Calculated properties

Calculations on the etch step (*O)3Si(SH) + HF(g) → (*O)2SiF(SH) + *OH (HF breaking the Si-O back bond) on α-cristobalite SiO2(101) surface with 4.9 single silanols/nm² (cell area 1.63 nm²) with rev-vdW-DF2//r2SCAN+rVV10 (remark: r2SCAN+rVV10 missed its lab check on barriers) yield an activation barrier (from the adsorbed state) of 1.27 eV, a transition-state energy (relative to the separated reactants) of 0.77 eV, a reverse barrier of 0.13 eV and an overall barrier (largest rise from any state to a later one) of 1.30 eV.

Calculations on the reaction Si-H* + Ti(NMe2)4 → Si-Ti(NMe2)3* + HNMe2 (ligand exchange on a hydrogen-ended surface) on H-terminated Si(100)-(2×1) with one H per dimer atom (1.18 nm² supercell) with ωB97M-V//r2SCAN+rVV10 (remark: not checked against measurements; a lower path may exist) yield an activation barrier (from the adsorbed state) of 0.85 eV, a transition-state energy (relative to the separated reactants) of 0.09 eV, a reverse barrier (from the adsorbed products) of 0.54 eV and an overall barrier (largest rise from any state to a later one, desorption included) of 0.85 eV.